First-principles data

r2SCAN gives the N_i defect in Ta2AlC in P6_3/mmc (N2 partial pressure of 1 bar, provided no compound precipitates) (remark: not checked against measurements; beyond the dilute limit, so only a formal value) a log10 of the solubility in N atoms per host atom (100 °C) of 16.3, a log10 of the solubility in N atoms per host atom (400 °C) of 6.7 and a log10 of the solubility in N atoms per host atom (800 °C) of 2.3.
r2SCAN predicts that N bound to a monovacancy in Ta in Im-3m (equilibrium vacancies, 1 bar N2, compound formation excluded) (remark: not checked against measurements; beyond the dilute limit, so only a formal value) has a log10 of the solubility in N atoms per host atom (100 °C) of -0.7 and a log10 of the solubility in N atoms per host atom (400 °C) of -1.8.
r²SCAN+rVV10 on rescaled r²SCAN geometries predicts that the N_i defect in Re in P6_3/mmc (N2 partial pressure of 1 bar, provided no compound precipitates) (remark: the same calculation in r2SCAN missed its lab check on heats of solution) has a log10 of the solubility in N atoms per host atom (100 °C) of -5.5, a log10 of the solubility in N atoms per host atom (400 °C) of -5.1 and a log10 of the solubility in N atoms per host atom (800 °C) of -4.9.